## PtNiCo8Pd2Cu4 in I4/mmm, #139
EAM (force field) results
remark: doubtful: it relaxed to a cell whose proportions differ from the given one's by over 8%
Hill-averaged shear modulus GH: 55.94 GPa
polycrystalline Young's modulus (Hill): 150.6 GPa
highest phonon frequency at q = 0 for the cell used in the calculation: 289.1 cm^-1
excess enthalpy over a mechanical mixture of P4/mmm Cu2PdCo4Ni and P4/mmm Cu2PdCo4Pt: 0.702 meV per atom
Poisson's ratio from the Hill-averaged bulk and shear moduli: 0.346
longitudinal sound velocity vl (polycrystalline): 4.786 km s⁻¹

## Sr4Zn4BiAs3F4 in I4mm
DFT (PBEsol) results
Hill-averaged shear modulus GH: 26.60 GPa
polycrystalline Young's modulus (Hill): 68.70 GPa
highest phonon frequency at q = 0 for the cell used in the calculation: 312.9 cm^-1
excess enthalpy over a mechanical mixture of P4/nmm SrZnBiF and P4/nmm SrZnAsF: 13.70 meV per atom
Poisson's ratio from the Hill-averaged bulk and shear moduli: 0.291
longitudinal sound velocity vl (polycrystalline): 3.897 km s⁻¹

## ZrInAgTe3 in P21/m, #11
DFT (r2SCAN) results
Hill-averaged shear modulus GH: 14.73 GPa
polycrystalline Young's modulus (Hill): 37.71 GPa
Poisson's ratio from the Hill-averaged bulk and shear moduli: 0.280
longitudinal sound velocity vl (polycrystalline): 2.744 km s⁻¹
speed of sound (shear waves, polycrystal): 1.517 km s⁻¹

## Cd4Na4As3P in P-43m, #215
DFT (PBEsol) results
Hill-averaged shear modulus GH: 26.57 GPa
polycrystalline Young's modulus (Hill): 66.94 GPa
highest phonon frequency at q = 0 for the cell used in the calculation: 254.2 cm^-1
excess enthalpy over a mechanical mixture of F-43m NaCdAs and F-43m NaCdP: 2.210 meV per atom
Poisson's ratio from the Hill-averaged bulk and shear moduli: 0.260
longitudinal sound velocity vl (polycrystalline): 4.087 km s⁻¹

## Hg2Cd2S3Se in Pm, #6
SevenNet-l3i5 (machine-learned potential) results
Hill-averaged shear modulus GH: 14.75 GPa
polycrystalline Young's modulus (Hill): 40.29 GPa
Poisson's ratio from the Hill-averaged bulk and shear moduli: 0.366
longitudinal sound velocity vl (polycrystalline): 3.398 km s⁻¹
speed of sound (shear waves, polycrystal): 1.564 km s⁻¹
Debye temperature from elastic wave velocities: 173.7 K

## InMo3S3 in P63/m, #176
DFT (PBEsol) results
Hill-averaged shear modulus GH: 23.70 GPa
polycrystalline Young's modulus (Hill): 60.04 GPa
elastic constant C11: 36.09 GPa
elastic constant C12: 17.36 GPa
elastic constant C13: 27.46 GPa
elastic constant C33: 315.0 GPa

## Zn2Au2YSr in C2/m, #12
SevenNet-l3i5 (machine-learned potential) results
Hill-averaged shear modulus GH: 15.90 GPa
polycrystalline Young's modulus (Hill): 43.16 GPa
elastic constant C11: 103.8 GPa
elastic constant C12: 67.89 GPa
elastic constant C13: 28.05 GPa
elastic constant C33: 51.32 GPa

## FeNi3B2 in Fmm2
PET-OMat-S (machine-learned potential) results
Hill-averaged shear modulus GH: 97.32 GPa
polycrystalline Young's modulus (Hill): 257.9 GPa
highest phonon frequency at q = 0 for the cell used in the calculation: 492.4 cm^-1
Poisson's ratio from the Hill-averaged bulk and shear moduli: 0.325
longitudinal sound velocity vl (polycrystalline): 6.865 km s⁻¹
speed of sound (shear waves, polycrystal): 3.495 km s⁻¹